First-principles data

Na2EuS2 (P-3m1, trigonal) by r2SCAN+rVV10 => net magnetic moment 1.40 μB/atom
Li5EuPbSn (P4/mmm, tetragonal) by r2SCAN meta-GGA => net magnetic moment 0.00 μB/atom